## 3R-CuInO2
HSE03 results
calculated band gap Eg: 1.32 eV

## SnSiO4 (P21/c)
SCAN results
calculated band gap Eg: 2.81 eV

## Al4P3As (R3m), (11-20) face, 3.9 Å film
PBE+D3 results
calculated band gap Eg: 2.24 eV

## SrCd2Sb2, (11-20)-cut slab, about 9 Å thick, with As for the outermost Sb
WC results
calculated band gap Eg: 0.45 eV

## zincblende BN, (110) face, 19.1 Å film
PBEsol results
calculated band gap Eg: 2.46 eV
experiment: bulk BN (cubic, F-43m): band gap = 6.36 eV

## zincblende CdO, (110) face, 5.4 Å film
HSE06 results
calculated band gap Eg: 1.95 eV
experiment: bulk CdO (phase not stated): band gap = 0.84 eV (low-temperature data where available)

## RbNiFeAs2 (I-4m2), (100) face, 5.7 Å film
LDA results
remark: doubtful
calculated band gap Eg: 0.00 eV

## HfTiSi2O8 (Imm2)
PBEsol results
calculated band gap Eg: 1.85 eV

## cinnabar-type HgSe, (10-10) face, 13.5 Å film
r²SCAN+rVV10 results
calculated band gap Eg: 1.33 eV
experiment: bulk HgSe (F-43m): band gap = 0.0 eV (zero-gap material)

## fcc Rh, (001) face, 11.5 Å film
PW91 results
calculated band gap Eg: 0.00 eV
experiment: bulk Rh (Fm-3m): band gap = 0 eV (a metal, no gap)

## anatase-type ZrO2
HSE06@PBE results
calculated band gap Eg: 5.83 eV
experiment: ZrO2 (phase not stated): band gap = 5.8 eV

## Th2SiGeO8 (I-4m2)
r²SCANh results
calculated band gap Eg: 6.05 eV